DFT results

At the r²SCAN on HSE06 geometries level, C on the N site paired with Si on the B site (C_N–Si_B) in c-boron nitride (charge +1, spin 1/2, about C3v symmetry, nucleus: N with 4 B at 1.56 to 1.58 Å, 2.43 Å from the atom with the most spin, mean of 3 alike) (remark: probably depends on the cell's size; in a test radical the isotropic part was over 25% off the all-electron value) shows an isotropic ¹⁴N hfcc of 5.24 MHz and an axial part b of the ¹⁴N hyperfine interaction (A∥ = a_iso + 2b) of 3.63 MHz.
According to r²SCAN on HSE06 geometries, Ca on the Al site paired with Sc on the Al site (Ca_Al–Sc_Al) in 2H-aluminum nitride (charge +1, spin 1, about Cs symmetry, nucleus: N with 4 Al at 1.85 to 1.90 Å, 2.8 Å from the atom with the most spin, mean of 2 alike) (remark: in a test radical the isotropic part was over 25% off the all-electron value) has an isotropic ¹⁴N hfcc of 2.19 MHz and an axial part b of the ¹⁴N hyperfine interaction (A∥ = a_iso + 2b) of 1.80 MHz.
At the hybrid DFT (HSE06) level, As on the N site paired with Be on the Ga site (As_N–Be_Ga) in wurtzite gallium nitride (charge 0, spin 1/2, about Cs symmetry, nucleus: N with 1 Be at 1.73 Å and 3 Ga at 1.95 to 1.97 Å, 2.99 Å from the atom with the most spin, mean of 2 alike) shows an isotropic ¹⁴N hfcc of 12.0 MHz, an axial part b of the ¹⁴N hyperfine interaction (A∥ = a_iso + 2b) of 3.72 MHz, a ¹⁴N nuclear quadrupole coupling constant of -0.91 MHz, a η_EFG of 0.64, a site spin magnetisation (Voronoi-cell integration) of 0.072 electrons and a PAW-sphere s spin population of the atom of 0.005 electrons.
According to r²SCAN on HSE06 geometries, Al on the Si site paired with Al on the Si site (Al_Si–Al_Si) in β-silicon nitride (charge -1, spin 1/2, about Cs symmetry, nucleus: N with 3 Si at 1.74 to 1.75 Å, 2.84 Å from the atom with the most spin, mean of 2 alike) (remark: in a test radical the isotropic part was over 25% off the all-electron value) has an isotropic ¹⁴N hfcc of 7.66 MHz and an axial part b of the ¹⁴N hyperfine interaction (A∥ = a_iso + 2b) of 5.06 MHz.